DFT results

Y$_{4}$SnC$_{2}$S (P-6m2, hexagonal) by r2SCAN -> per-atom electron population of the occupied Y(4d) states 1.8, per-atom electron population of the occupied Sn(5s) states 1.5, occupied Sn 5s band centre relative to E$_{F}$ -6.93 eV, per-atom electron population of the occupied Sn(5p) states 2.8, occupied Sn 5p band centre relative to E$_{F}$ -1.75 eV, per-atom electron population of the occupied C(2p) states 3.4
Hf$_{4}$Fe$_{2}$In$_{3}$Sn$_{2}$ (P2/m, monoclinic) by r2SCAN -> per-atom electron population of the occupied Hf(5d) states 3.1, occupied Hf 5d band centre relative to E$_{F}$ -2.41 eV, per-atom electron population of the occupied Fe(3d) states 6.9, occupied Fe 3d band centre relative to E$_{F}$ -2.08 eV, per-atom electron population of the occupied In(5s) states 1.1, occupied In 5s band centre relative to E$_{F}$ -6.15 eV
K$_{2}$SnBi (Pbcm, orthorhombic) by r2SCAN+rVV10 -> per-atom electron population of the occupied K(3p) states 6.0, occupied K 3p band centre relative to E$_{F}$ -15.72 eV, per-atom electron population of the occupied Sn(5s) states 1.7, occupied Sn 5s band centre relative to E$_{F}$ -7.12 eV, per-atom electron population of the occupied Sn(5p) states 2.7, occupied Sn 5p band centre relative to E$_{F}$ -2.63 eV
HfRh$_{6}$Ge$_{3}$P (P-6m2, hexagonal) by r2SCAN -> per-atom electron population of the occupied Ge(4p) states 2.7, occupied Ge 4p band centre relative to E$_{F}$ -4.43 eV, per-atom electron population of the occupied P(3p) states 3.4, occupied P 3p band centre relative to E$_{F}$ -5.93 eV
NiRhNbO$_{6}$ (P4$_{2}$nm, tetragonal) by r2SCAN+U -> per-atom electron population of the occupied Ni(3d) states 8.1, band center ε_3d − E$_{VBM}$ of occupied Ni states -2.88 eV, per-atom electron population of the occupied Rh(4d) states 6.7, band center ε_4d − E$_{VBM}$ of occupied Rh states -3.88 eV, per-atom electron population of the occupied Nb(4d) states 2.5, band center ε_4d − E$_{VBM}$ of occupied Nb states -4.34 eV
MgSc$_{2}$Nb$_{3}$N$_{6}$ (C2/m, monoclinic) by r2SCAN -> per-atom electron population of the occupied Sc(3d) states 1.5, occupied Sc 3d band centre relative to E$_{F}$ -4.35 eV, per-atom electron population of the occupied Nb(4d) states 3.3, occupied Nb 4d band centre relative to E$_{F}$ -4.22 eV, per-atom electron population of the occupied N(2p) states 4.2, occupied N 2p band centre relative to E$_{F}$ -4.92 eV
Cu$_{4}$FeSe$_{4}$ (I-42m, tetragonal) by r2SCAN -> per-atom electron population of the occupied Cu(3d) states 9.7, occupied Cu 3d band centre relative to E$_{F}$ -2.45 eV, per-atom electron population of the occupied Fe(3d) states 6.4, occupied Fe 3d band centre relative to E$_{F}$ -3.76 eV, per-atom electron population of the occupied Se(4p) states 4.8, occupied Se 4p band centre relative to E$_{F}$ -3.76 eV
YTaB4 (P6/mmm) by r2SCAN -> per-atom electron population of the occupied Y(4d) states 2.2, occupied Y 4d band centre relative to E$_{F}$ -3.31 eV, per-atom electron population of the occupied Ta(5d) states 3.8, occupied Ta 5d band centre relative to E$_{F}$ -4.59 eV, per-atom electron population of the occupied B(2p) states 2.5, occupied B 2p band centre relative to E$_{F}$ -5.15 eV
TaCrP (P-62m, hexagonal) by r2SCAN -> per-atom electron population of the occupied Ta(5d) states 4.2, occupied Ta 5d band centre relative to E$_{F}$ -3.40 eV, per-atom electron population of the occupied Cr(3d) states 5.3, occupied Cr 3d band centre relative to E$_{F}$ -2.16 eV, per-atom electron population of the occupied P(3p) states 3.6, occupied P 3p band centre relative to E$_{F}$ -5.64 eV
Sc3Hf2TiN6 (C2/m) by r2SCAN -> per-atom electron population of the occupied Sc(3d) states 1.5, occupied Sc 3d band centre relative to E$_{F}$ -4.15 eV, per-atom electron population of the occupied Hf(5d) states 2.2, occupied Hf 5d band centre relative to E$_{F}$ -4.92 eV, per-atom electron population of the occupied Ti(3d) states 2.4, occupied Ti 3d band centre relative to E$_{F}$ -3.46 eV
La$_{2}$FeInO$_{6}$ (P2$_{1}$/c, monoclinic) by r2SCAN+U -> per-atom electron population of the occupied In(5s) states 0.5, band center ε_5s − E$_{VBM}$ of occupied In states -5.52 eV, per-atom electron population of the occupied In(5p) states 0.7, band center ε_5p − E$_{VBM}$ of occupied In states -3.53 eV, per-atom electron population of the occupied O(2p) states 4.9, band center ε_2p − E$_{VBM}$ of occupied O states -2.34 eV
Tl$_{3}$ScCr$_{2}$Se$_{6}$ (C2/m, monoclinic) by r2SCAN -> per-atom electron population of the occupied Se(4p) states 4.7, occupied Se 4p band centre relative to E$_{F}$ -3.10 eV
LaAg$_{2}$Sn (Fm-3m, cubic) by r2SCAN -> per-atom electron population of the occupied La(5d) states 2.5, occupied La 5d band centre relative to E$_{F}$ -2.71 eV, per-atom electron population of the occupied La(4f) states 0.2, occupied La 4f band centre relative to E$_{F}$ -2.22 eV, per-atom electron population of the occupied Ag(4d) states 9.7, occupied Ag 4d band centre relative to E$_{F}$ -5.34 eV
Ba$_{3}$Hf$_{2}$VO$_{9}$ (C2/m, monoclinic) by r2SCAN+U -> per-atom electron population of the occupied Ba(5p) states 5.9, band center ε_5p − E$_{VBM}$ of occupied Ba states -11.48 eV, per-atom electron population of the occupied Hf(5d) states 1.8, band center ε_5d − E$_{VBM}$ of occupied Hf states -3.98 eV, per-atom electron population of the occupied V(3d) states 2.9, band center ε_3d − E$_{VBM}$ of occupied V states -3.33 eV
Sr$_{2}$AgGa$_{4}$Al$_{3}$ (P-4m2, tetragonal) by r2SCAN -> per-atom electron population of the occupied Ag(4d) states 9.7, occupied Ag 4d band centre relative to E$_{F}$ -5.13 eV, per-atom electron population of the occupied Ga(4s) states 1.2, occupied Ga 4s band centre relative to E$_{F}$ -6.49 eV, per-atom electron population of the occupied Ga(4p) states 2.5, occupied Ga 4p band centre relative to E$_{F}$ -2.75 eV
SrPtZn (Pnma) by r2SCAN -> per-atom electron population of the occupied Pt(5d) states 9.5, occupied Pt 5d band centre relative to E$_{F}$ -2.97 eV, per-atom electron population of the occupied Zn(3d) states 10, occupied Zn 3d band centre relative to E$_{F}$ -7.36 eV
Ba$_{2}$Pd$_{2}$Bi (C2/c, monoclinic) by r2SCAN+rVV10 -> per-atom electron population of the occupied Ba(5p) states 6.0, occupied Ba 5p band centre relative to E$_{F}$ -13.74 eV, per-atom electron population of the occupied Pd(4d) states 9.6, occupied Pd 4d band centre relative to E$_{F}$ -2.51 eV, per-atom electron population of the occupied Bi(6s) states 1.8, occupied Bi 6s band centre relative to E$_{F}$ -10.74 eV
SrZrO$_{3}$ (R-3c, rhombohedral) by r2SCAN -> per-atom electron population of the occupied Zr(4d) states 1.8, band center ε_4d − E$_{VBM}$ of occupied Zr states -2.66 eV, per-atom electron population of the occupied O(2p) states 5.1, band center ε_2p − E$_{VBM}$ of occupied O states -1.58 eV
Sr$_{2}$CuAu$_{6}$Al (C2/m, monoclinic) by r2SCAN -> per-atom electron population of the occupied Cu(3d) states 9.8, occupied Cu 3d band centre relative to E$_{F}$ -2.64 eV, per-atom electron population of the occupied Au(5d) states 9.8, occupied Au 5d band centre relative to E$_{F}$ -4.77 eV, per-atom electron population of the occupied Al(3p) states 2.7, occupied Al 3p band centre relative to E$_{F}$ -3.49 eV
Rb$_{2}$ScNp$_{3}$O$_{12}$ (C2/m, monoclinic) by r2SCAN+U -> per-atom electron population of the occupied Rb(4p) states 6.0, band center ε_4p − E$_{VBM}$ of occupied Rb states -9.52 eV, per-atom electron population of the occupied Sc(3d) states 1.1, band center ε_3d − E$_{VBM}$ of occupied Sc states -3.00 eV, per-atom electron population of the occupied Np(6d) states 1.7, band center ε_6d − E$_{VBM}$ of occupied Np states -3.27 eV
La8Ir5Pd (I-4) by r2SCAN -> per-atom electron population of the occupied La(5d) states 2.1, occupied La 5d band centre relative to E$_{F}$ -2.41 eV, per-atom electron population of the occupied La(4f) states 0.2, occupied La 4f band centre relative to E$_{F}$ -2.05 eV, per-atom electron population of the occupied Ir(5d) states 8.1, occupied Ir 5d band centre relative to E$_{F}$ -2.31 eV
Ba$_{2}$Au$_{3}$AlGe$_{4}$ (P-4m2, tetragonal) by r2SCAN -> per-atom electron population of the occupied Ge(4s) states 1.6, occupied Ge 4s band centre relative to E$_{F}$ -8.37 eV, per-atom electron population of the occupied Ge(4p) states 3.2, occupied Ge 4p band centre relative to E$_{F}$ -3.04 eV
HfTiZn (P4/nmm, tetragonal) by r2SCAN -> per-atom electron population of the occupied Hf(5d) states 3.2, occupied Hf 5d band centre relative to E$_{F}$ -1.81 eV, per-atom electron population of the occupied Ti(3d) states 3.0, occupied Ti 3d band centre relative to E$_{F}$ -1.31 eV, per-atom electron population of the occupied Zn(3d) states 9.9, occupied Zn 3d band centre relative to E$_{F}$ -7.33 eV
La$_{2}$Te$_{3}$ (I-42d, tetragonal) by r2SCAN+rVV10 -> per-atom electron population of the occupied La(5d) states 1.9, per-atom electron population of the occupied La(4f) states 0.2, band center ε_4f − E$_{VBM}$ of occupied La states -1.30 eV, per-atom electron population of the occupied Te(5s) states 1.7, band center ε_5s − E$_{VBM}$ of occupied Te states -10.43 eV, per-atom electron population of the occupied Te(5p) states 4.5